First-principles data

LuNi4B in #191, r2SCAN lattice parameters and atomic positions by r²SCAN + spin-orbit coupling + Boltzmann transport with a constant relaxation time (remark: the same calculation in r2SCAN missed its lab check on Hall coefficients for a constant mean free path; a component's sign depends on the scattering that is assumed; so anisotropic that a polycrystal's value can lie far from the mean) → ordinary weak-field Hall coefficient at 295 K (negative if electron-like) (field along a) 1.92 ×10⁻¹⁰ m³/C, ordinary weak-field Hall coefficient at 295 K (negative if electron-like) (field along c) 2.40 ×10⁻¹⁰ m³/C, ordinary weak-field Hall coefficient at 295 K (negative if electron-like) (averaged over directions) 2.08 ×10⁻¹⁰ m³/C
non-crystalline Al2O3 carrying 7.2 OH per nm² of surface, surface O atom (bonded to H and 2 Al; donating an H bond to O; 3.1 Å below the adsorbate-free surface's top heavy atom) beside intact adsorbed NH, surface concentration Γ = 0.90 nm⁻² by r²SCAN on r²SCAN+rVV10 geometries (remark: one small patch, and a learned potential made the glass; the surface is metastable, as it has a lower form; at best metastable, as a reacted form is lower; a bond of the surface opens) → Bader charge of O (ground state) -1.56 e, Bader charge of O (with the core hole, counting its charge) -0.91 e
the gas-phase reaction MoOCl4 + Si(OH)(OSiH3)3 → MoO(OH)Cl3 + SiCl(OSiH3)3, second reactant: a molecular model of a lone silanol; surface modeled: silica by r²SCAN-D4//ωB97X-D3(BJ) (remark: not checked against measurements) → activation enthalpy at 298 K (from separated reactants, singlet path) 53.4 kJ/mol
reaction dmap* + NH3* → Hdmap* + NH2* on Ni(111), Hdmap: 1-dimethylamino-2-propanol, dmap: 1-dimethylamino-2-propoxide by r²SCAN+rVV10//rev-vdW-DF2 (remark: not checked against measurements) → reaction energy (each species adsorbed separately) 1.18 eV
amorphous form of InGaZnO4, O atom (neighbours Ga at 1.88 Å (which has 5 O), Zn at 1.93 Å (5 O), In at 2.13 Å (6 O)), non-defective cell, melt-quench realization 7, spectrum broadened by 1 eV, photon energies calibrated using the experimental ZnO peak by LAK with a full core hole on r²SCAN geometries (remark: such values missed their lab check; a learned potential made the glass) → onset of the O K-edge absorption (where the cross-section reaches 0.25 Mb) 531.65 eV, centroid of the O K-edge absorption (over 528 to 548 eV) 538.81 eV, peak energy of the O K-edge absorption (1st of 4 peaks) 533.6 eV, peak energy of the O K-edge absorption (2nd of 4 peaks) 535.2 eV, peak energy of the O K-edge absorption (3rd of 4 peaks) 540.8 eV, peak energy of the O K-edge absorption (4th of 4 peaks) 547.3 eV
Cu(dmap)2 adsorbed on Al-terminated θ-CuAl2(001) precovered with 21.9 Cu per nm², 1.83 nm² cell, dmap: 1-dimethylamino-2-propoxide by rev-vdW-DF2 (remark: the surface itself rearranges; a bond is so stretched that an adsorbate may be little more than its pieces; the layer has a lower arrangement that the search missed; the layer is metastable) → longest C-N bond length within the adsorbate 1.49 Å
the gas-phase dissociative electron attachment e⁻ + Mg(SiH3)Cl → MgCl⁻ + SiH3 by CCSD(T)//ωB97X-D3(BJ) (remark: not checked against measurements) → thermochemical threshold energy at 0 K 0.97 eV
surface decomposition of SiFI3* to SiI3* + F* on the Si termination of TaSi2(10-12) by r²SCAN+rVV10//rev-vdW-DF2 (remark: the same calculation in rev-vdW-DF2 missed its lab check; the path may rise further; only an estimate, as no saddle converged; further bonds break past the saddle) → activation barrier from the adsorbed reactant 0.39 eV, energy of the transition state relative to the gas-phase reactant -0.25 eV
gas-phase ion-pair formation e⁻ + Si(O)MeF → SiMeF⁺ + O⁻ + e⁻ by B2GP-PLYP-D3(BJ)//ωB97X-D3(BJ) (remark: not checked against measurements) → thermochemical threshold energy at 0 K 13.54 eV
the gas-phase ion-pair formation e⁻ + GeH2FCl → GeH2F⁺ + Cl⁻ + e⁻ by B2GP-PLYP-D3(BJ)//ωB97X-D3(BJ) (remark: not checked against measurements) → thermochemical threshold energy at 0 K 8.87 eV
pristine Cu(111), reaction [C6H4S]H* + RuO4 → [C6H4S]ORuO2(OH)* at a full inhibitor layer of benzenethiol (bound by PhSH → C6H5S* + ½ H2; 5.4 per nm²), cell footprint 1.48 nm², gas pressure set to 10 Pa by transition-state theory on r²SCAN+rVV10 (remark: not checked against measurements; the adsorbed precursor is ionized, so this holds only at about one per cell; with estimated vibrations) → log10 of the net rate per site in s⁻¹, ignoring competing reactions (150 °C) -1.2, log10 of the net rate per site in s⁻¹, ignoring competing reactions (250 °C) -0.9, log10 of the net rate per site in s⁻¹, ignoring competing reactions (350 °C) -0.7
aqueous [Cu(NH2OH)(H2O)5]²⁺, octahedral, doublet, ligand bound by 1 amine N, protonated at O on N; ligand, in any protonation state: hydroxylamine by B3LYP-D4/C-PCM with no outer waters → O-H bond length of the most positive H 0.973 Å, zero-point energy 435.8 kJ/mol, coordination number of Cu 6
polar orthorhombic (Pca21) ZrO2, at its own relaxed lattice constants by r²SCAN (remark: not checked against measurements) → mean optical permittivity 5.04
polar orthorhombic (Pca21) Hf0.5Zr0.5O2 with N on 3.12% of the anion sites and compensating vacancies on 1.56% of the O sites, (001) film at 0% biaxial strain, one quasi-random Hf16Zr16O61N2 cell by r²SCAN+rVV10 → effective coordination number of N 3.8, mean bond length of N 2.131 Å
IrSi in #62, bound N–vacancy pair, with the vacancy on the Ir site,, N coordination: 3 Si + 1 Ir by r²SCAN+rVV10 on rescaled r²SCAN geometries (remark: not checked against measurements) → binding energy of interstitial N to the vacancy (positive if they attract, without zero-point energy) 1.76 eV, binding energy of interstitial N to the vacancy (positive if they attract, with zero-point energy from r2SCAN) 1.77 eV
wurtzite Al0.67Sc0.33N with 12.5% Lu on the cation sublattice, zero pressure, one Al26Sc16Lu6N48 SQS by r²SCAN+rVV10 → effective coordination number of Al 3.9, mean bond length of Al 1.914 Å, effective coordination number of Sc 4.0, mean bond length of Sc 2.094 Å, effective coordination number of Lu 4.1, mean bond length of Lu 2.174 Å
aqueous speciation reaction [SbF2(OH)(H2O)2] + HF = [SbF3(H2O)2] + H2O by r²SCAN-D4/SMD//B3LYP-D4 with no outer waters (remark: not checked against measurements, and ωB97M-V/SMD's mean absolute error on binding constants is 8.1 log units) → log10 of the equilibrium constant at 25 °C 6.5
single Pt atom on suspended pristine single-layer h-BN, 6% biaxial tension applied, adsorption configuration, supercell of 72 atoms excluding the adatom by r²SCAN+rVV10 → highest filled level relative to the vacuum (on the atom's side) -5.70 eV, lowest empty level relative to the vacuum (on the atom's side) -3.36 eV
aqueous-phase deprotonation [Cr(C3H4N2)(H2O)5]³⁺ → [Cr(C3H4N2)(OH)(H2O)4]²⁺ + H⁺, ligand, in any protonation state: imidazole by LC-ωPBE-D3(BJ)/SMD//B3LYP-D4 with no outer waters and a literature proton hydration energy (remark: the same calculation in ωB97M-V/SMD missed its lab check; the method's mean absolute error on like measurements is 4.1 log units) → pKa at 25 °C -1.6
Mo substituting for Al at the Σ3 (111)[1-10] symmetric tilt grain boundary in RuAl with the CsCl structure, A = 0.62 nm² per solute by GGA-PBEsol (remark: not checked against measurements; the fracture surfaces are metastable) → Rice-Wang change in the work of separation per solute atom (negative if embrittling) (solute at its most stable site on either fracture surface) -0.74 eV
gaseous NbO2Cl, name: chlorodioxoniobium by ωB97X-D3(BJ) → Nb-O distance (center to ligand) 1.697 Å, Nb-Cl distance 2.332 Å, Cl-Nb-O angle 116 degrees, O-Nb-O angle 107 degrees
amorphous SiO2 with 4.1 OH per nm², bis(ethylcyclopentadienyl)ruthenium adsorbed on a full inhibitor layer of butyl(dimethylamino)dimethylsilane (bound by SiMe2(nBu)(NMe2) + H* → SiC6H15* + C2H7N; 2.1 per nm²), 1.45 nm² cell by transition-state theory on rev-vdW-DF2//r²SCAN+rVV10 (remark: not checked against measurements; one patch of a glass that a learned potential made; the slab has a lower form; with estimated vibrations) → Arrhenius activation energy of molecular desorption (250 °C) 0.57 eV, log10 of the rate constant of molecular desorption in s⁻¹ (150 °C) 11.5, log10 of the rate constant of molecular desorption in s⁻¹ (250 °C) 12.8
polar orthorhombic (Pca21) Hf0.5Zr0.5O2 with Ce on 6.25% of the cation sites, (001) film at +1% biaxial strain, one quasi-random Hf15Zr15Ce2O64 cell by r²SCAN (remark: not checked against measurements) → mean static permittivity (at fixed strain) 26.2, static permittivity normal to the film (at fixed strain) 27.3, mean optical permittivity 5.01, static permittivity along the long axis a (at fixed strain) 22.2, static permittivity along b (at fixed strain) 29.0, static permittivity along the polar axis c (at fixed strain) 27.3
polar orthorhombic (Pca21) Hf0.5Zr0.5O2 with Ba on 6.25% of the cation sites and compensating vacancies on 3.12% of the O sites, zero pressure, one Hf15Zr15Ba2O62 SQS by r²SCAN+rVV10 → density 8.072 g/cm³, effective polar phonon frequency 295 cm-1